Calculated properties

AgPaSe$_3$ (space group C2/m) was studied in r2SCAN+rVV10, where its m$_e$* (11° from [100]) equals 7.7 m_0, its electron mass 11° off the ab-plane normal equals 8.7 m_0 and its electron effective mass along b equals 12 m_0. YAuSe$_2$ (space group Pmn2$_1$) was studied in r2SCAN+rVV10, where its electron effective mass along b equals 0.25 m_0, its electron effective mass along a equals 0.45 m_0 and its electron effective mass along c equals 0.53 m_0. CdC$_2$H$_3$PO$_3$·H$_2$O (space group Pmn2$_1$) was studied in r2SCAN+rVV10, where its electron effective mass along a equals 0.86 m_0, its electron effective mass along c equals 1.1 m_0 and its electron effective mass along b equals 36 m_0. Ba₂NdPaAs₄ (space group No. 10) was studied in r2SCAN+rVV10, where its electron effective mass m$_e$* at 6° to [10$\bar{1}$] equals 0.91 m_0 and its electron effective mass perpendicular to that direction equals 0.28 m_0. Within r2SCAN+rVV10, C$_{28}$H$_{26}$N$_4$O$_4$ (space group P$\bar{1}$) is found to have an electron effective mass along a of 2.1 m_0. Li$_2$SnSe$_3$·7H$_2$O (space group P$\bar{1}$) was studied in r2SCAN+rVV10, where its electron effective mass m$_e$* at 3° to [1$\bar{1}$$\bar{1}$] equals 0.33 m_0, its electron effective mass m$_e$* at 25° to [101] equals 0.56 m_0 and its electron effective mass m$_e$* at 6° to [11$\bar{1}$] equals 5.7 m_0. Within r2SCAN+U, MnVO$_4$ (space group Imma) is found to have an electron effective mass along b of 0.63 m_0, an electron effective mass along a of 6.7 m_0 and an electron effective mass along c of 10 m_0. Within r2SCAN, K$_2$Hg(BrO$_3$)$_2$(NO$_3$)$_2$ (space group Pnnm) is found to have an electron effective mass along c of 0.68 m_0, an electron effective mass along b of 1.8 m_0 and an electron effective mass along a of 3.8 m_0.